We ran r2SCAN+rVV10 on strontium-doped tetragonal ZrO2 (space group P42/nmc) with Sr on 3.12% of its cation sites and compensating vacancies on 1.56% of its O sites (lattice-matched to the polar phase's (111) plane under +1% biaxial strain, own minimum-energy orientation, cation disorder from a single Zr31SrO63 SQS) and found that its mean Z* of Sr is 2.59 e, its mean Z* of Zr is 5.40 e and its mean Z* of O is -2.70 e.